DFT results

1. Ac1 F2 I1 [#164], -1.6% [1-100] uniaxial strain: rVV10 lowest zone-center optical phonon frequency (negative if imaginary) 34.26 1/cm
2. Ba1 N4 Sr1 Ti2 [#99]: DFT (PBEsol) (remark: without LO-TO splitting) highest optical phonon frequency at Γ 797 1/cm